At the DFT (LDA) level, a Va_{La}⁰ center (next to 2 As and 4 Se) in La₂AsSe in P4/mmm, No. 123 (32-atom supercell, referenced to the pure elements) (remark: doubtful: it includes the strain energy of another functional's geometry) shows a defect formation energy of 3.5 eV. According to DFT-PBEsol, a neutral O vacancy (site 2 of 4) in NaLaTi2O6 in Pmn21 (40-atom cell, from the pure elements) has a defect formation energy of 5.3 eV. According to DFT-PBEsol, a Ti_{W}⁰ center (next to 4 Ti and 4 W) in Ti₃W₅ in C2/m, No. 12 (W-rich environment, 24 atoms per supercell) has a defect formation energy of 0.3 eV. At the DFT-PBEsol level, a Hᵢ⁰ center in CsUTiTe₅ in Pmma, No. 51 (32-atom supercell, referenced to the pure elements) shows a defect formation energy of 0.7 eV. At the DFT (LDA) level, a neutral Cu vacancy (site 2 of 3) in ZrCu7Al5 in Cm (26-atom cell, from the pure elements) (remark: doubtful: it includes the strain energy of another functional's geometry) shows a defect formation energy of 1.7 eV. At the SevenNet-0 (machine-learned potential) level, a neutral Rh vacancy (site 1 of 4) in Rh9Co2Zn in P4/mmm (48-atom cell, from the pure elements) shows a defect formation energy of 1.3 eV. At the DFT-r2SCAN level, a neutral Cd interstitial in CdZn7S6Te2 in Cm (32-atom cell, from the pure elements) shows a defect formation energy of 3.1 eV. According to MACE-MPA-0 (machine-learned potential), a Cᵢ⁰ center in Y₂PdAg in P4/mmm, No. 123 (32-atom supercell, referenced to the pure elements) has a defect formation energy of 0.6 eV.